Simulation summary

We ran v2-sregTM on rhombohedral SnNiCuAg [R-3m] and found that its N(E) within ~0.4 eV of EF is 0.420 states/eV per atom.
When Mo4Cr3 [P6/mmm] is calculated with DFT-HSE06, the N(E) within ~0.4 eV of EF is 0.653 states/eV per atom.
When neutral W_Ti in tetragonal InWTi2 [P4/mmm] (32-atom cell) is calculated with DFT-r2SCAN, the N(E) within ~0.4 eV of EF is 0.573 states/eV per atom.
When P_N (site 2 of 3) in monoclinic V2Ti6CN3 [Cm] (16.7% P) is calculated with DFT (LDA), the N(E) within ~0.4 eV of EF is 0.680 states/eV per atom.
When Ge_Al in tetragonal Al2YLa [P4/mmm] (1 in 16) is calculated with EV93, the N(E) within ~0.4 eV of EF is 0.512 states/eV per atom.
We ran DFT-HSE06 on Au_Mg in hexagonal Cu3Mg2P [P6_3/mmc] (1 in 12) and found that its N(E) within ~0.4 eV of EF is 0.156 states/eV per atom.
When monoclinic Nb2CoSe6 [C2/m] is calculated with r²SCAN+rVV10, the N(E) within ~0.4 eV of EF is 0.497 states/eV per atom.
When Ge_Al in orthorhombic AlPd2La5 [Fmmm] (1 in 4) is calculated with rev-vdW-DF2, the N(E) within ~0.4 eV of EF is 1.177 states/eV per atom.
We ran DFT-r2SCAN on TiRh3 [Pm-3m] and found that its N(E) within ~0.4 eV of EF is 0.836 states/eV per atom.
When triclinic PdTe4 [P-1] is calculated with DFT (LDA), the N(E) within ~0.4 eV of EF is 0.558 states/eV per atom.
When monoclinic Pt2NiRu5 [C2/m] is calculated with DFT-r2SCAN, the N(E) within ~0.4 eV of EF is 1.180 states/eV per atom and the energy relative to the composition-weighted average of Ru5Pt3 and Ru5Ni3 in their C2/m forms is 14.73 meV atom⁻¹.
We ran DFT (LDA) on tetragonal Au3Ni [P4/mmm] (remark: doubtful: the average over energy may be far from the value at the Fermi level itself, and can even change the other way) and found that its N(E) within ~0.4 eV of EF is 0.984 states/eV per atom.
When In substituting for Mg (site 2 of 2) in SrMg2Pt [R3m] (25% In) is calculated with DFT (LDA), the N(E) within ~0.4 eV of EF is 0.538 states/eV per atom.
We ran DFT-HSE06 on a neutral Ir-on-Ca antisite (15-fold site) in Ca3Ir2Si4 [C2/m] (27-atom cell) and found that its N(E) within ~0.4 eV of EF is 0.299 states/eV per atom.
We ran DFT-r2SCAN on Cd substituting for Au (site 2 of 5) in TiAu9 [C2/m] (1 in 27) and found that its N(E) within ~0.4 eV of EF is 0.415 states/eV per atom.
When Sn substituting for Al in ScAl2Si [P4/mmm] (1 in 16) is calculated with DFT (LDA), the N(E) within ~0.4 eV of EF is 0.399 states/eV per atom.